DFT results

Compound & System & Functional & Remark & Si-Si bond distance [Å] & Si–Si bond length to the adsorbate [Å] \\
\hline
clean Si(111) 2×2, adatom/rest-atom reconstructed & surface Si atom (bonded to 3 Si, and to Si of the adsorbate; 1.1 Å below the adsorbate-free surface's top heavy atom) beside reacted SiCl4 (split into Cl3Si (on Si) and Cl (on Si)), θ = 0.65 nm⁻² & r²SCAN+rVV10 & the real surface's full reconstruction is left out; other products may be lower & 2.34 & 2.34 \\